DFT results

- HfZr$_{3}$Pb$_{2}$As$_{2}$ [#164], P-3m1 order with 17% unlike pairs: HSE calculated band gap 0.00 eV
- CsMg$_{3}$CdBi$_{3}$ [#25]: EV93 calculated band gap 0.60 eV
- Fe$_{5}$Ir [#38], +0.75% shear strain between [100] and [001]: GGA-PBEsol (remark: doubtful) calculated band gap 0.00 eV
- Fe$_{5}$Co$_{2}$Ni [#160], +3.6% biaxial strain in the (0001) plane: HSE calculated band gap 0.00 eV
- LiCa$_{5}$Zn$_{5}$Sn [#44]: r2SCAN+D3(BJ)-ATM calculated band gap 0.00 eV
- ZrSnS$_{2}$Se$_{2}$ [#156], +1.2% biaxial strain in the (0001) plane: GGA-PBEsol calculated band gap 0.55 eV
- Cu2CdSiSe3Te [Cm]: HSE03 calculated band gap 1.21 eV
- V$_{2}$CuZn [#40]: GGA-PBEsol calculated band gap 0.00 eV